Calculations on tetragonal calcium palladium gallium germanide CaPdGaGe$_{2}$ [I4mm] with DFT-r2SCAN yield a permittivity at 633 nm (ε1) of -11 and a permittivity at 633 nm (ε2) of 9.7.
With DFT-r2SCAN, we obtain for V3Ru3Rh2 [Pmmm] a permittivity at 633 nm (ε1) of 0.47 and a permittivity at 633 nm (ε2) of 47.
With DFT-r2SCAN, we obtain for tetragonal barium silver tin germanide BaAg$_{2}$SnGe [P4/nmm] a permittivity at 633 nm (ε1) of -3.7 and a permittivity at 633 nm (ε2) of 7.8.
With DFT-r2SCAN, we obtain for orthorhombic Co-Rh compound Co$_{5}$Rh [Cmmm] a permittivity at 633 nm (ε1) of -7.8 and a permittivity at 633 nm (ε2) of 26.
With DFT-r2SCAN, we obtain for monoclinic Y-Pt-Ga compound Y$_{3}$Pt$_{4}$Ga$_{7}$ [C2/m] a permittivity at 633 nm (ε1) of -7.1 and a permittivity at 633 nm (ε2) of 20.
Calculations on trigonal Sr-Pd-Pt-Ga compound Sr$_{3}$Pd$_{2}$Pt$_{2}$Ga$_{4}$ [P$\bar{3}$m1] with DFT-r2SCAN yield a permittivity at 633 nm (ε1) of -8.8 and a permittivity at 633 nm (ε2) of 18.
Calculations on tetragonal Ca-La-Ga compound CaLa$_{4}$Ga$_{5}$ [P4/mmm] with DFT-r2SCAN yield a permittivity at 633 nm (ε1) of -5.5 and a permittivity at 633 nm (ε2) of 25.
Calculations on Ca2CoCuN [P4/mmm] with DFT-r2SCAN yield a permittivity at 633 nm (ε1) of -0.96 and a permittivity at 633 nm (ε2) of 13.
Calculations on cubic Sr-Mg-Rh compound SrMg$_{3}$Rh [Pm$\bar{3}$m] with DFT-r2SCAN yield a permittivity at 633 nm (ε1) of 3.8 and a permittivity at 633 nm (ε2) of 12.
With r²SCAN+rVV10, we obtain for orthorhombic Sr-Rh-Pt compound Sr$_{6}$RhPt [Amm2] a permittivity at 633 nm (ε1) of -4.6 and a permittivity at 633 nm (ε2) of 11.
Calculations on Ta3NbSe2 [P4mm] with r²SCAN+rVV10 yield a permittivity at 633 nm (ε1) of -1.9 and a permittivity at 633 nm (ε2) of 16.
Calculations on orthorhombic hafnium palladium carbide Hf$_{4}$PdC$_{2}$ [Cmcm] with DFT-r2SCAN yield a permittivity at 633 nm (ε1) of -1.1 and a permittivity at 633 nm (ε2) of 12.